Relaxed structures from a DFT study of these cases:
- a 2-atom In cluster on bare rutile TiO2(110)
- a single In adatom on bare rutile TiO2(110)
- a 3-atom In cluster on bare rutile TiO2(110)
- a 4-atom In cluster on bare rutile TiO2(110)
- a 5-atom In cluster on bare rutile TiO2(110)
- a 6-atom In cluster on bare rutile TiO2(110)

They can include metastable forms and reference structures, such as a clean host or a free molecule. Learned potentials proposed many of the starting structures, and made any amorphous part.

A slab (H12In3O78Ti36, net moment 1.4 μB), relaxed in PBEsol with the first 54 atoms held:
129
Lattice="10.9719 0 0 3.3121 10.4601 0 0 0 28.6" pbc="T T F"
H 0.693 0.504 2
H 3.074 2.247 2
H 5.455 3.991 2
H 7.836 5.734 2
H 10.216 7.477 2
H 12.597 9.221 2
H 6.2 1.511 2.433
O 2.484 1.582 2.391
O 4.865 3.325 2.391
H 8.581 3.255 2.433
H 10.962 4.998 2.433
O 7.245 5.068 2.391
H 2.371 6.741 2.433
O 9.626 6.812 2.391
H 4.751 8.485 2.433
O 12.007 8.555 2.391
H 7.132 10.228 2.433
O 3.415 10.298 2.391
O 6.676 0.872 3.001
O 9.057 2.615 3.001
O 11.438 4.358 3.001
O 2.846 6.102 3.001
O 5.227 7.845 3.001
O 7.608 9.588 3.001
Ti 0 0 4.27
Ti 5.486 0 4.27
O 9.032 0.152 4.27
O 4.321 1.591 4.27
Ti 2.381 1.743 4.27
Ti 7.867 1.743 4.27
O 11.413 1.895 4.27
O 6.701 3.335 4.27
Ti 4.761 3.487 4.27
Ti 10.247 3.487 4.27
O 2.821 3.639 4.27
O 9.082 5.078 4.27
Ti 1.656 5.23 4.27
Ti 7.142 5.23 4.27
O 5.202 5.382 4.27
O 11.463 6.822 4.27
Ti 4.037 6.973 4.27
Ti 9.523 6.973 4.27
O 7.583 7.125 4.27
O 2.871 8.565 4.27
Ti 6.417 8.717 4.27
Ti 11.903 8.717 4.27
O 9.964 8.869 4.27
O 5.252 10.308 4.27
O 6.676 0.872 5.538
O 9.057 2.615 5.538
O 11.438 4.358 5.538
O 2.846 6.102 5.538
O 5.227 7.845 5.538
O 7.608 9.588 5.538
O 2.401 1.733 6.317
O 4.78 3.474 6.317
O 7.164 5.22 6.318
O 9.535 6.957 6.313
O 11.93 8.711 6.314
O 3.329 10.447 6.318
Ti 1.208 0.866 7.471
Ti 6.7 0.871 7.539
Ti 3.588 2.609 7.479
Ti 11.438 4.343 7.54
Ti 5.968 4.352 7.471
Ti 2.869 6.103 7.542
Ti 8.344 6.09 7.476
Ti 10.73 7.838 7.455
O 9.569 9.416 7.549
Ti 7.61 9.571 7.537
Ti 13.118 9.586 7.476
O 8.637 0.699 7.575
O 4.74 1.028 7.573
O 11.018 2.445 7.568
O 7.123 2.769 7.579
O 2.429 4.185 7.559
O 9.504 4.515 7.586
O 4.807 5.93 7.567
O 11.883 6.257 7.56
O 7.191 7.674 7.575
O 3.291 8 7.587
O 5.674 9.742 7.58
Ti 9.069 2.606 7.745
Ti 5.24 7.836 7.745
O 2.384 1.732 8.857
O 4.784 3.489 8.857
O 7.152 5.225 8.87
O 9.544 6.975 8.857
O 11.908 8.705 8.857
O 3.327 10.458 8.87
O 6.701 0.873 9.556
O 9.073 2.602 9.619
O 11.448 4.332 9.556
O 2.878 6.091 9.555
O 5.243 7.828 9.618
O 7.609 9.571 9.558
Ti 2.363 1.71 10.643
Ti 4.811 3.5 10.644
Ti 9.51 6.943 10.631
Ti 11.951 8.73 10.632
Ti 0.022 0 10.659
Ti 5.424 0.098 10.657
Ti 1.754 5.109 10.661
Ti 7.147 5.218 10.66
O 9.068 0.104 11.031
O 4.305 1.625 10.972
O 11.453 1.863 11.037
O 6.694 3.346 11.031
O 2.87 3.583 10.979
O 9.079 5.107 11.026
O 5.232 5.342 11.037
O 7.631 7.084 11.032
O 2.857 8.584 11.025
O 5.255 10.326 11.03
Ti 7.886 1.732 11.084
Ti 10.261 3.487 11.084
O 11.451 6.85 11.065
Ti 4.051 6.972 11.083
Ti 6.441 8.708 11.085
O 10.007 8.822 11.067
O 6.658 0.786 12.126
O 11.488 4.426 12.123
O 2.778 6.083 12.125
O 7.706 9.59 12.125
O 9.074 2.606 12.159
O 5.242 7.837 12.158
In 11.901 6.248 13.273
In 9.568 9.434 13.274
In 10.588 7.733 15.623

A slab (H12In3O78Ti36, net moment 1.5 μB), relaxed in rev-vdW-DF2 with the first 54 atoms held:
129
Lattice="10.9719 0 0 3.3121 10.4601 0 0 0 28.6" pbc="T T F"
H 0.693 0.504 2
H 3.074 2.247 2
H 5.455 3.991 2
H 7.836 5.734 2
H 10.216 7.477 2
H 12.597 9.221 2
H 6.2 1.511 2.433
O 2.484 1.582 2.391
O 4.865 3.325 2.391
H 8.581 3.255 2.433
H 10.962 4.998 2.433
O 7.245 5.068 2.391
H 2.371 6.741 2.433
O 9.626 6.812 2.391
H 4.751 8.485 2.433
O 12.007 8.555 2.391
H 7.132 10.228 2.433
O 3.415 10.298 2.391
O 6.676 0.872 3.001
O 9.057 2.615 3.001
O 11.438 4.358 3.001
O 2.846 6.102 3.001
O 5.227 7.845 3.001
O 7.608 9.588 3.001
Ti 0 0 4.27
Ti 5.486 0 4.27
O 9.032 0.152 4.27
O 4.321 1.591 4.27
Ti 2.381 1.743 4.27
Ti 7.867 1.743 4.27
O 11.413 1.895 4.27
O 6.701 3.335 4.27
Ti 4.761 3.487 4.27
Ti 10.247 3.487 4.27
O 2.821 3.639 4.27
O 9.082 5.078 4.27
Ti 1.656 5.23 4.27
Ti 7.142 5.23 4.27
O 5.202 5.382 4.27
O 11.463 6.822 4.27
Ti 4.037 6.973 4.27
Ti 9.523 6.973 4.27
O 7.583 7.125 4.27
O 2.871 8.565 4.27
Ti 6.417 8.717 4.27
Ti 11.903 8.717 4.27
O 9.964 8.869 4.27
O 5.252 10.308 4.27
O 6.676 0.872 5.538
O 9.057 2.615 5.538
O 11.438 4.358 5.538
O 2.846 6.102 5.538
O 5.227 7.845 5.538
O 7.608 9.588 5.538
O 2.399 1.733 6.328
O 4.78 3.476 6.328
O 7.162 5.221 6.33
O 9.534 6.957 6.325
O 11.93 8.712 6.325
O 3.33 10.449 6.33
Ti 1.208 0.865 7.494
Ti 3.587 2.61 7.5
Ti 5.97 4.352 7.494
Ti 8.345 6.092 7.498
Ti 10.729 7.84 7.478
Ti 13.116 9.585 7.498
O 8.638 0.699 7.599
Ti 6.7 0.872 7.561
O 4.74 1.028 7.594
O 11.018 2.445 7.595
O 7.123 2.77 7.607
O 2.428 4.186 7.581
Ti 11.437 4.344 7.561
O 9.503 4.515 7.612
O 4.807 5.931 7.595
Ti 2.869 6.104 7.56
O 11.883 6.258 7.581
O 7.19 7.673 7.599
O 3.291 8.001 7.612
O 9.57 9.416 7.567
Ti 7.609 9.572 7.561
O 5.674 9.743 7.607
Ti 9.071 2.605 7.799
Ti 5.241 7.835 7.799
O 2.387 1.734 8.893
O 4.781 3.487 8.893
O 7.155 5.225 8.905
O 9.547 6.977 8.892
O 11.905 8.704 8.892
O 3.325 10.455 8.905
O 6.703 0.863 9.597
O 11.445 4.342 9.598
O 2.87 6.098 9.597
O 7.618 9.568 9.597
O 9.073 2.602 9.666
O 5.244 7.833 9.666
Ti 5.439 0.076 10.711
Ti 2.371 1.716 10.688
Ti 4.802 3.496 10.688
Ti 1.735 5.134 10.711
Ti 7.152 5.216 10.703
Ti 9.513 6.946 10.677
Ti 11.944 8.726 10.677
Ti 3.334 10.455 10.703
O 4.309 1.619 11.021
O 2.865 3.591 11.028
O 9.066 0.103 11.082
O 11.451 1.865 11.086
O 6.695 3.345 11.08
O 9.081 5.106 11.075
O 5.231 5.344 11.086
O 11.454 6.844 11.129
O 7.63 7.087 11.082
O 2.856 8.582 11.075
O 10.004 8.825 11.133
O 5.256 10.325 11.079
Ti 7.881 1.729 11.154
Ti 10.265 3.482 11.155
Ti 4.048 6.963 11.155
Ti 6.438 8.707 11.154
O 6.656 0.795 12.198
O 9.072 2.606 12.241
O 11.487 4.416 12.199
O 2.787 6.08 12.199
O 5.242 7.836 12.24
O 7.697 9.592 12.198
In 11.913 6.218 13.405
In 9.543 9.454 13.407
In 10.715 7.826 15.82

A slab (H12In4O78Ti36, net moment 4 μB), relaxed in r2SCAN+rVV10 with the first 54 atoms held:
130
Lattice="10.9719 0 0 3.3121 10.4601 0 0 0 28.6" pbc="T T F"
H 0.693 0.504 2
H 3.074 2.247 2
H 5.455 3.991 2
H 7.836 5.734 2
H 10.216 7.477 2
H 12.597 9.221 2
H 6.2 1.511 2.433
O 2.484 1.582 2.391
O 4.865 3.325 2.391
H 8.581 3.255 2.433
H 10.962 4.998 2.433
O 7.245 5.068 2.391
H 2.371 6.741 2.433
O 9.626 6.812 2.391
H 4.751 8.485 2.433
O 12.007 8.555 2.391
H 7.132 10.228 2.433
O 3.415 10.298 2.391
O 6.676 0.872 3.001
O 9.057 2.615 3.001
O 11.438 4.358 3.001
O 2.846 6.102 3.001
O 5.227 7.845 3.001
O 7.608 9.588 3.001
Ti 0 0 4.27
Ti 5.486 0 4.27
O 9.032 0.152 4.27
O 4.321 1.591 4.27
Ti 2.381 1.743 4.27
Ti 7.867 1.743 4.27
O 11.413 1.895 4.27
O 6.701 3.335 4.27
Ti 4.761 3.487 4.27
Ti 10.247 3.487 4.27
O 2.821 3.639 4.27
O 9.082 5.078 4.27
Ti 1.656 5.23 4.27
Ti 7.142 5.23 4.27
O 5.202 5.382 4.27
O 11.463 6.822 4.27
Ti 4.037 6.973 4.27
Ti 9.523 6.973 4.27
O 7.583 7.125 4.27
O 2.871 8.565 4.27
Ti 6.417 8.717 4.27
Ti 11.903 8.717 4.27
O 9.964 8.869 4.27
O 5.252 10.308 4.27
O 6.676 0.872 5.538
O 9.057 2.615 5.538
O 11.438 4.358 5.538
O 2.846 6.102 5.538
O 5.227 7.845 5.538
O 7.608 9.588 5.538
O 2.396 1.739 6.309
O 4.781 3.474 6.309
O 7.169 5.223 6.316
O 9.532 6.951 6.316
O 11.934 8.714 6.316
O 3.319 10.447 6.317
Ti 10.738 7.828 7.44
Ti 1.21 0.86 7.47
Ti 3.586 2.613 7.47
Ti 5.978 4.342 7.468
Ti 11.435 4.337 7.514
O 4.805 5.936 7.545
Ti 8.334 6.092 7.497
O 9.562 9.416 7.546
Ti 7.629 9.581 7.526
Ti 13.112 9.603 7.49
O 8.638 0.706 7.592
Ti 6.689 0.863 7.621
O 4.74 1.02 7.57
O 11.016 2.45 7.558
O 7.129 2.764 7.585
O 2.426 4.193 7.571
O 9.511 4.511 7.581
Ti 2.875 6.1 7.562
O 11.888 6.254 7.578
O 7.186 7.674 7.562
Ti 5.229 7.837 7.576
O 3.292 7.997 7.575
O 5.675 9.736 7.552
Ti 9.07 2.609 7.711
O 2.379 1.722 8.839
O 4.775 3.494 8.841
O 7.159 5.211 8.867
O 9.542 6.976 8.858
O 11.897 8.713 8.861
O 3.35 10.457 8.872
O 6.671 0.85 9.576
O 9.085 2.615 9.631
O 11.431 4.319 9.558
O 2.902 6.115 9.598
O 5.239 7.831 9.583
O 7.613 9.575 9.55
Ti 2.334 1.685 10.631
Ti 4.833 3.524 10.633
Ti 1.656 5.173 10.621
Ti 9.519 6.954 10.634
Ti 11.916 8.756 10.636
Ti 0.047 0.021 10.678
Ti 7.121 5.166 10.675
Ti 6.452 8.583 10.763
Ti 5.38 0.105 10.85
O 9.047 0.104 11.013
O 4.288 1.633 11.005
O 2.841 3.615 11.022
O 11.479 6.82 11.007
O 7.638 7.094 10.985
Ti 7.868 1.704 11.057
O 11.447 1.887 11.114
O 6.694 3.306 11.059
Ti 10.206 3.46 11.095
O 9.114 5.129 11.07
O 5.217 5.367 11.085
Ti 4.004 6.965 11.147
O 2.826 8.565 11.062
O 10.015 8.781 11.129
O 5.279 10.298 11.126
O 6.642 0.777 12.138
O 9.051 2.595 12.17
O 11.546 4.427 12.169
O 2.792 6.042 12.217
O 5.274 7.89 12.154
O 7.644 9.585 12.157
In 2.522 3.836 13.345
In 11.736 6.469 13.351
In 5.738 9.704 13.522
In 9.515 9.53 13.594

A slab (H12In4O78Ti36, net moment 2 μB), relaxed in r2SCAN+rVV10 with the first 54 atoms held:
130
Lattice="10.9719 0 0 3.3121 10.4601 0 0 0 28.6" pbc="T T F"
H 0.693 0.504 2
H 3.074 2.247 2
H 5.455 3.991 2
H 7.836 5.734 2
H 10.216 7.477 2
H 12.597 9.221 2
H 6.2 1.511 2.433
O 2.484 1.582 2.391
O 4.865 3.325 2.391
H 8.581 3.255 2.433
H 10.962 4.998 2.433
O 7.245 5.068 2.391
H 2.371 6.741 2.433
O 9.626 6.812 2.391
H 4.751 8.485 2.433
O 12.007 8.555 2.391
H 7.132 10.228 2.433
O 3.415 10.298 2.391
O 6.676 0.872 3.001
O 9.057 2.615 3.001
O 11.438 4.358 3.001
O 2.846 6.102 3.001
O 5.227 7.845 3.001
O 7.608 9.588 3.001
Ti 0 0 4.27
Ti 5.486 0 4.27
O 9.032 0.152 4.27
O 4.321 1.591 4.27
Ti 2.381 1.743 4.27
Ti 7.867 1.743 4.27
O 11.413 1.895 4.27
O 6.701 3.335 4.27
Ti 4.761 3.487 4.27
Ti 10.247 3.487 4.27
O 2.821 3.639 4.27
O 9.082 5.078 4.27
Ti 1.656 5.23 4.27
Ti 7.142 5.23 4.27
O 5.202 5.382 4.27
O 11.463 6.822 4.27
Ti 4.037 6.973 4.27
Ti 9.523 6.973 4.27
O 7.583 7.125 4.27
O 2.871 8.565 4.27
Ti 6.417 8.717 4.27
Ti 11.903 8.717 4.27
O 9.964 8.869 4.27
O 5.252 10.308 4.27
O 6.676 0.872 5.538
O 9.057 2.615 5.538
O 11.438 4.358 5.538
O 2.846 6.102 5.538
O 5.227 7.845 5.538
O 7.608 9.588 5.538
O 2.401 1.733 6.301
O 4.773 3.469 6.297
O 7.171 5.225 6.295
O 9.545 6.962 6.302
O 11.918 8.7 6.305
O 3.335 10.45 6.297
Ti 5.988 4.35 7.44
Ti 13.11 9.565 7.45
Ti 1.207 0.856 7.479
Ti 3.585 2.594 7.466
O 4.806 5.932 7.544
Ti 8.372 6.106 7.491
Ti 10.707 7.814 7.504
O 8.636 0.704 7.551
Ti 6.691 0.851 7.59
O 4.746 1.02 7.585
O 11.015 2.45 7.562
Ti 9.085 2.611 7.576
O 7.125 2.765 7.56
O 2.424 4.191 7.569
O 9.51 4.503 7.572
Ti 2.857 6.079 7.59
O 11.89 6.252 7.586
O 7.183 7.681 7.556
Ti 5.256 7.835 7.577
O 3.298 7.995 7.565
O 9.569 9.422 7.572
O 5.68 9.737 7.576
Ti 11.451 4.35 7.744
Ti 7.623 9.578 7.743
O 0.026 0.004 8.835
O 2.392 1.737 8.846
O 4.785 3.488 8.832
O 7.158 5.224 8.83
O 11.925 8.717 8.843
O 9.516 6.952 8.857
O 9.086 2.613 9.544
O 5.261 7.836 9.544
O 6.693 0.851 9.55
O 11.445 4.35 9.61
O 2.86 6.086 9.55
O 7.627 9.563 9.61
Ti 0.094 0.046 10.639
Ti 4.739 3.448 10.609
Ti 7.151 5.213 10.624
Ti 11.945 8.724 10.626
Ti 7.975 1.635 10.717
Ti 2.359 1.705 10.654
Ti 9.64 7.037 10.738
Ti 3.99 7.077 10.716
O 9.087 0.114 10.966
O 4.337 1.618 10.998
O 6.677 3.349 11.019
O 2.875 3.615 11.006
O 5.232 5.323 11.025
O 11.515 6.872 10.984
O 2.875 8.597 10.957
O 10.051 8.871 10.992
O 5.27 10.294 11.048
Ti 5.497 0.035 11.088
O 11.428 1.885 11.057
Ti 10.256 3.5 11.074
O 9.041 5.089 11.057
Ti 1.715 5.198 11.089
O 7.604 7.051 11.063
Ti 6.456 8.69 11.075
O 6.726 0.965 12.124
O 8.976 2.601 12.114
O 2.972 6.093 12.124
O 5.211 7.744 12.114
O 11.439 4.389 12.156
O 7.66 9.55 12.155
In 7.103 2.851 13.312
In 4.885 5.883 13.313
In 8.628 6.289 13.312
In 6.745 4.915 15.44

A slab (H12In4O78Ti36, net moment 2.5 μB), relaxed in r2SCAN+rVV10 with the first 54 atoms held:
130
Lattice="10.9719 0 0 3.3121 10.4601 0 0 0 28.6" pbc="T T F"
H 0.693 0.504 2
H 3.074 2.247 2
H 5.455 3.991 2
H 7.836 5.734 2
H 10.216 7.477 2
H 12.597 9.221 2
H 6.2 1.511 2.433
O 2.484 1.582 2.391
O 4.865 3.325 2.391
H 8.581 3.255 2.433
H 10.962 4.998 2.433
O 7.245 5.068 2.391
H 2.371 6.741 2.433
O 9.626 6.812 2.391
H 4.751 8.485 2.433
O 12.007 8.555 2.391
H 7.132 10.228 2.433
O 3.415 10.298 2.391
O 6.676 0.872 3.001
O 9.057 2.615 3.001
O 11.438 4.358 3.001
O 2.846 6.102 3.001
O 5.227 7.845 3.001
O 7.608 9.588 3.001
Ti 0 0 4.27
Ti 5.486 0 4.27
O 9.032 0.152 4.27
O 4.321 1.591 4.27
Ti 2.381 1.743 4.27
Ti 7.867 1.743 4.27
O 11.413 1.895 4.27
O 6.701 3.335 4.27
Ti 4.761 3.487 4.27
Ti 10.247 3.487 4.27
O 2.821 3.639 4.27
O 9.082 5.078 4.27
Ti 1.656 5.23 4.27
Ti 7.142 5.23 4.27
O 5.202 5.382 4.27
O 11.463 6.822 4.27
Ti 4.037 6.973 4.27
Ti 9.523 6.973 4.27
O 7.583 7.125 4.27
O 2.871 8.565 4.27
Ti 6.417 8.717 4.27
Ti 11.903 8.717 4.27
O 9.964 8.869 4.27
O 5.252 10.308 4.27
O 6.676 0.872 5.538
O 9.057 2.615 5.538
O 11.438 4.358 5.538
O 2.846 6.102 5.538
O 5.227 7.845 5.538
O 7.608 9.588 5.538
O 2.398 1.74 6.301
O 4.78 3.473 6.304
O 7.167 5.222 6.31
O 9.537 6.951 6.309
O 11.932 8.713 6.312
O 3.319 10.446 6.31
Ti 10.733 7.833 7.444
Ti 1.21 0.86 7.454
Ti 3.588 2.612 7.474
Ti 5.975 4.341 7.469
Ti 11.436 4.339 7.515
O 4.808 5.933 7.547
Ti 8.333 6.089 7.482
O 9.564 9.414 7.542
Ti 7.628 9.583 7.523
Ti 13.112 9.596 7.492
O 8.639 0.703 7.587
Ti 6.694 0.865 7.607
O 4.737 1.023 7.563
O 11.017 2.447 7.557
O 7.126 2.767 7.582
O 2.427 4.192 7.566
O 9.509 4.515 7.581
Ti 2.873 6.101 7.554
O 11.889 6.257 7.573
O 7.188 7.67 7.56
Ti 5.232 7.835 7.583
O 3.291 7.999 7.573
O 5.672 9.739 7.551
Ti 9.07 2.608 7.703
O 2.383 1.728 8.83
O 4.774 3.493 8.834
O 7.154 5.212 8.858
O 9.547 6.98 8.852
O 11.897 8.713 8.856
O 3.344 10.455 8.862
O 7.614 9.576 9.544
O 6.668 0.85 9.568
O 9.082 2.614 9.627
O 11.433 4.322 9.553
O 2.904 6.115 9.591
O 5.24 7.829 9.58
Ti 2.334 1.69 10.62
Ti 4.834 3.529 10.632
Ti 1.665 5.179 10.618
Ti 9.522 6.951 10.626
Ti 11.917 8.762 10.634
Ti 0.053 0.023 10.666
Ti 7.119 5.164 10.666
Ti 5.389 0.12 10.838
Ti 6.465 8.588 10.76
O 9.046 0.103 11.012
O 4.287 1.635 11.001
O 2.842 3.616 11.018
O 11.48 6.821 11.001
O 7.641 7.093 10.976
Ti 7.878 1.71 11.053
O 11.449 1.891 11.103
O 6.692 3.305 11.061
Ti 10.211 3.466 11.087
O 9.116 5.129 11.061
O 5.217 5.368 11.084
Ti 4.009 6.976 11.143
O 2.823 8.564 11.056
O 10.02 8.779 11.124
O 5.283 10.303 11.114
O 6.644 0.774 12.129
O 5.276 7.895 12.15
O 7.644 9.578 12.145
O 9.055 2.596 12.164
O 11.544 4.426 12.163
O 2.793 6.043 12.207
In 2.519 3.846 13.344
In 11.732 6.468 13.346
In 5.754 9.721 13.509
In 9.51 9.512 13.575

A slab (H12In4O78Ti36, net moment 2.5 μB), relaxed in r2SCAN+rVV10 with the first 54 atoms held:
130
Lattice="10.9719 0 0 3.3121 10.4601 0 0 0 28.6" pbc="T T F"
H 0.693 0.504 2
H 3.074 2.247 2
H 5.455 3.991 2
H 7.836 5.734 2
H 10.216 7.477 2
H 12.597 9.221 2
H 6.2 1.511 2.433
O 2.484 1.582 2.391
O 4.865 3.325 2.391
H 8.581 3.255 2.433
H 10.962 4.998 2.433
O 7.245 5.068 2.391
H 2.371 6.741 2.433
O 9.626 6.812 2.391
H 4.751 8.485 2.433
O 12.007 8.555 2.391
H 7.132 10.228 2.433
O 3.415 10.298 2.391
O 6.676 0.872 3.001
O 9.057 2.615 3.001
O 11.438 4.358 3.001
O 2.846 6.102 3.001
O 5.227 7.845 3.001
O 7.608 9.588 3.001
Ti 0 0 4.27
Ti 5.486 0 4.27
O 9.032 0.152 4.27
O 4.321 1.591 4.27
Ti 2.381 1.743 4.27
Ti 7.867 1.743 4.27
O 11.413 1.895 4.27
O 6.701 3.335 4.27
Ti 4.761 3.487 4.27
Ti 10.247 3.487 4.27
O 2.821 3.639 4.27
O 9.082 5.078 4.27
Ti 1.656 5.23 4.27
Ti 7.142 5.23 4.27
O 5.202 5.382 4.27
O 11.463 6.822 4.27
Ti 4.037 6.973 4.27
Ti 9.523 6.973 4.27
O 7.583 7.125 4.27
O 2.871 8.565 4.27
Ti 6.417 8.717 4.27
Ti 11.903 8.717 4.27
O 9.964 8.869 4.27
O 5.252 10.308 4.27
O 6.676 0.872 5.538
O 9.057 2.615 5.538
O 11.438 4.358 5.538
O 2.846 6.102 5.538
O 5.227 7.845 5.538
O 7.608 9.588 5.538
O 2.409 1.737 6.307
O 4.782 3.457 6.31
O 7.175 5.21 6.31
O 9.543 6.945 6.312
O 11.935 8.705 6.313
O 3.325 10.442 6.31
Ti 1.216 0.859 7.457
Ti 3.59 2.607 7.491
O 2.432 4.189 7.546
Ti 5.971 4.34 7.463
Ti 11.445 4.336 7.532
O 4.812 5.93 7.529
Ti 2.869 6.091 7.536
Ti 8.343 6.082 7.483
O 7.193 7.665 7.546
Ti 10.735 7.833 7.45
O 9.565 9.408 7.534
Ti 7.626 9.573 7.527
Ti 13.12 9.588 7.49
O 8.639 0.698 7.573
Ti 6.699 0.861 7.579
O 4.739 1.018 7.586
O 11.02 2.445 7.553
O 7.124 2.758 7.592
O 9.512 4.508 7.597
O 11.894 6.256 7.576
Ti 5.243 7.828 7.58
O 3.295 7.996 7.585
O 5.678 9.736 7.558
Ti 9.074 2.598 7.696
O 2.378 1.735 8.844
O 7.144 5.211 8.85
O 0.033 0.002 8.854
O 4.762 3.517 8.852
O 9.545 6.973 8.859
O 11.888 8.728 8.857
O 6.683 0.816 9.569
O 9.09 2.577 9.624
O 11.49 4.32 9.552
O 2.923 6.075 9.57
O 5.277 7.804 9.572
O 7.623 9.525 9.553
Ti 2.348 1.704 10.642
Ti 9.596 6.892 10.637
Ti 11.898 8.737 10.639
Ti 0.062 0.024 10.658
Ti 4.815 3.522 10.656
Ti 7.158 5.115 10.65
Ti 12.584 5.177 10.741
Ti 5.418 0.112 10.801
Ti 6.537 8.535 10.811
O 11.511 6.82 10.925
Ti 3.927 7.008 10.928
O 9.064 0.078 11.04
O 4.307 1.612 10.97
O 6.697 3.271 11.045
O 9.12 5.08 11.015
O 7.667 7.042 11.018
O 2.845 8.569 10.994
Ti 7.891 1.681 11.064
O 11.45 1.873 11.11
Ti 10.221 3.424 11.071
O 2.856 3.595 11.111
O 10.012 8.757 11.124
O 5.282 10.297 11.131
O 5.292 5.357 11.194
O 6.639 0.742 12.126
O 11.515 4.397 12.117
O 7.629 9.546 12.145
O 9.056 2.577 12.166
O 2.961 6.068 12.183
O 5.269 7.853 12.177
In 2.244 4.064 13.517
In 5.077 6.038 13.547
In 9.545 9.398 13.505
In 5.735 9.813 13.461

A slab (H12In4O78Ti36, net moment 2.5 μB), relaxed in r2SCAN+rVV10 with the first 54 atoms held:
130
Lattice="10.9719 0 0 3.3121 10.4601 0 0 0 28.6" pbc="T T F"
H 0.693 0.504 2
H 3.074 2.247 2
H 5.455 3.991 2
H 7.836 5.734 2
H 10.216 7.477 2
H 12.597 9.221 2
H 6.2 1.511 2.433
O 2.484 1.582 2.391
O 4.865 3.325 2.391
H 8.581 3.255 2.433
H 10.962 4.998 2.433
O 7.245 5.068 2.391
H 2.371 6.741 2.433
O 9.626 6.812 2.391
H 4.751 8.485 2.433
O 12.007 8.555 2.391
H 7.132 10.228 2.433
O 3.415 10.298 2.391
O 6.676 0.872 3.001
O 9.057 2.615 3.001
O 11.438 4.358 3.001
O 2.846 6.102 3.001
O 5.227 7.845 3.001
O 7.608 9.588 3.001
Ti 0 0 4.27
Ti 5.486 0 4.27
O 9.032 0.152 4.27
O 4.321 1.591 4.27
Ti 2.381 1.743 4.27
Ti 7.867 1.743 4.27
O 11.413 1.895 4.27
O 6.701 3.335 4.27
Ti 4.761 3.487 4.27
Ti 10.247 3.487 4.27
O 2.821 3.639 4.27
O 9.082 5.078 4.27
Ti 1.656 5.23 4.27
Ti 7.142 5.23 4.27
O 5.202 5.382 4.27
O 11.463 6.822 4.27
Ti 4.037 6.973 4.27
Ti 9.523 6.973 4.27
O 7.583 7.125 4.27
O 2.871 8.565 4.27
Ti 6.417 8.717 4.27
Ti 11.903 8.717 4.27
O 9.964 8.869 4.27
O 5.252 10.308 4.27
O 6.676 0.872 5.538
O 9.057 2.615 5.538
O 11.438 4.358 5.538
O 2.846 6.102 5.538
O 5.227 7.845 5.538
O 7.608 9.588 5.538
O 2.399 1.734 6.311
O 4.781 3.472 6.309
O 7.162 5.213 6.307
O 9.552 6.953 6.31
O 11.926 8.697 6.308
O 3.336 10.447 6.308
O 8.634 0.697 7.549
Ti 1.203 0.863 7.475
Ti 3.597 2.604 7.472
Ti 5.96 4.35 7.478
Ti 11.464 4.353 7.529
Ti 8.346 6.084 7.459
O 7.195 7.673 7.536
Ti 10.739 7.844 7.466
O 9.572 9.414 7.544
Ti 7.622 9.573 7.508
Ti 13.122 9.574 7.475
Ti 6.699 0.861 7.609
O 4.741 1.022 7.573
O 11.012 2.439 7.561
Ti 9.058 2.596 7.555
O 7.124 2.764 7.572
O 2.427 4.189 7.558
O 9.502 4.504 7.581
O 4.812 5.932 7.562
O 11.885 6.25 7.588
Ti 5.238 7.829 7.578
O 3.299 7.995 7.582
O 5.684 9.747 7.571
Ti 2.863 6.089 7.683
O 2.39 1.753 8.847
O 7.16 5.225 8.846
O 11.915 8.715 8.85
O 3.317 10.446 8.846
O 4.779 3.492 8.854
O 9.52 6.979 8.853
O 11.48 4.327 9.545
O 7.652 9.555 9.546
O 6.687 0.843 9.591
O 9.045 2.546 9.6
O 2.891 6.086 9.614
O 5.276 7.84 9.564
Ti 2.387 1.783 10.63
Ti 7.126 5.151 10.639
Ti 9.559 6.96 10.624
Ti 11.997 8.705 10.649
Ti 10.354 3.385 10.66
Ti 4.815 3.516 10.662
Ti 14.253 10.399 10.653
Ti 5.451 0.089 10.779
Ti 6.351 8.806 10.777
O 4.295 1.585 10.968
O 11.46 1.85 10.971
O 2.845 3.584 11.027
O 9.114 5.079 11.033
O 11.439 6.808 10.999
Ti 4.034 6.915 11.035
O 5.277 10.354 10.969
O 9.058 0.11 11.114
Ti 7.932 1.745 11.142
O 6.705 3.304 11.082
Ti 1.676 5.221 11.072
O 5.261 5.362 11.103
O 7.651 7.043 11.124
O 2.91 8.548 11.066
O 10.013 8.8 11.097
O 11.389 4.312 12.115
O 5.321 7.874 12.133
O 6.655 0.767 12.179
O 9.103 2.691 12.183
O 2.859 6.082 12.156
O 7.676 9.487 12.161
In 9.574 4.588 13.279
In 7.031 7.53 13.335
In 9.706 9.383 13.332
In 9.124 6.89 15.459
